| Compound | Symmetry | Functional | Mean electron effective mass [electron masses] |
|---|---|---|---|
| monoclinic C$_5$H$_5$N$_3$OS | P2$_1$/c | r²SCAN+rVV10 | 1.60 |
| rhombohedral perovskite CoLaO$_3$ | - | r²SCAN+U | 0.80 |